Computed values

strontium orthosilicate in P2₁/m / r2SCAN / theoretical density: 4.43 g cm⁻³; vs experiment: Sr2SiO4 (orthorhombic, Pnma): density = 4.5 g/cm³ (298 K)
strontium iron niobate in P2₁/c / r2SCAN+U / theoretical density: 5.57 g cm⁻³
CaAg₂Se₂O₆ in C2/m / r2SCAN (remark: elastically unstable) / theoretical density: 5.35 g cm⁻³
ZrSc₂N in Immm / r2SCAN (remark: elastically unstable) / theoretical density: 4.41 g cm⁻³